Computed values

BaBF₅ (100) in #31, 7.4 Å thick layer by r²SCAN+SOC (remark: doubtful: it includes the strain energy of another functional's geometry) -> specific surface energy 0.44 J m⁻²
Mg₂Rh₅CoB₂ in #127, neutral Va_Mg, 40-atom cell, chemical potentials of the pure elements by optPBE-vdW (remark: doubtful: it includes the strain energy of another functional's geometry) -> formation enthalpy 2.84 eV
CsO2Cl in Cmcm, (100) surface, 9.7 Å film by PBEsol -> calculated lowest direct bandgap 2.444 eV
La₅AuSn₂ in #55, Sb_Sn, 1 in every 8 substituted by BEEF-vdW (remark: doubtful: it includes the strain energy of another functional's geometry) -> energy of substitution -0.76 eV
Ti₄MoNi in #123, neutral Va_Ni, 24-atom cell, chemical potentials of the pure elements by r2SCAN -> formation enthalpy 2.00 eV
PdAuAgCu (110) in #99, 6.1 Å thick layer by r2SCAN -> mean nearest-neighbor separation 2.628 angstrom, geometric slab thickness excluding atomic radii 4.203 angstrom, shortest nearest-neighbor distance 2.523 angstrom
SrCa₂Zn₂ in #127 by HSE06 -> density of states within about 0.4 eV of the Fermi energy 0.618 states/eV per atom
Sr₂Pt₄GaAl₃ in #21, La_Sr, 1 in every 6 substituted by HSE06 (remark: doubtful: it includes the strain energy of another functional's geometry) -> energy of substitution -0.79 eV
TiW₂Mo₄Al in #166 by HSE06 -> density of states within about 0.4 eV of the Fermi energy 0.644 states/eV per atom
Cd₂HgSeTe₂ in #156, neutral Va_Hg (site 1 of 2), calculated in a cell of 36 atoms by r2SCAN (remark: doubtful) -> net magnetic moment of the simulation cell (spin only) 0.267 μ_B, maximum local spin moment 0.055 μ_B
indium monotelluride (InTe) in #225 by PBEsol+D3(BJ) -> density of states within about 0.4 eV of the Fermi energy 0.454 states/eV per atom
cobalt carbodiimide (CoCN₂) in #194, neutral N_C, calculated in a cell of 32 atoms by HSE06 -> density of states within about 0.4 eV of the Fermi energy 0.216 states/eV per atom
Bi₂Se₃O₁₀ in #15 by LDA (remark: doubtful: it includes the strain energy of another functional's geometry) -> formation enthalpy -1.00 eV/atom
Zr₃VN₄ in #221 by RPA@PBEsol (remark: not the ground state; doubtful: it includes the strain energy of another functional's geometry) -> energy of mixing ΔE_mix (reference states: ZrN and VN, both in space group Fm-3m) 45.40 meV atom⁻¹
K2ZrF6 in C2/c, neutral Zr vacancy, 54-atom cell by r2SCAN (remark: doubtful) -> calculated widest band gap in the vicinity of the Fermi level 4.218 eV
HfNi₂B₂ in #139, neutral Ni_B, calculated in a cell of 25 atoms by r²SCAN+rVV10 -> density of states within about 0.4 eV of the Fermi energy 0.543 states/eV per atom
TaNbW₂ (110) in #123, 6.8 Å thick layer by r2SCAN -> mean nearest-neighbor separation 2.761 angstrom, geometric slab thickness excluding atomic radii 4.572 angstrom, shortest nearest-neighbor distance 2.745 angstrom
Fe₂TlS₂ in #139, neutral Hᵢ, calculated in a cell of 25 atoms by LDA -> density of states within about 0.4 eV of the Fermi energy 0.557 states/eV per atom
thallium tetracyanoborate (TlBC₄N₄) in #15, P_C, 1 in every 16 substituted by PBEsol (remark: doubtful: it relaxed to a cell whose proportions differ from the given one's by over 8%) -> energy of substitution 1.66 eV
BaCa in P4/nmm by PET-OMat-S (machine-learned potential) (remark: doubtful: it relaxed to a cell whose proportions differ from the given one's by over 8%) -> volume per atom 53.0 A^3/atom
Pd₇CuP₂ in #139 by BEEF-vdW (remark: doubtful) -> density of states within about 0.2 eV of the Fermi energy 0.504 states/eV per atom
ferroelectric LiNbO3 in R3c, Se substituting for Li, 1 in 8 by HSE06 (remark: doubtful: it includes the strain energy of another functional's geometry) -> energy of substitution 8.06 eV
K₂Na₂HgAs₂ (11-20) in #166, 13.3 Å thick layer by HISS -> calculated lowest direct bandgap 1.199 eV
Pt₃Se₄Te₂, nanosheet by HISS (remark: doubtful) -> CBM depth below vacuum 3.62 eV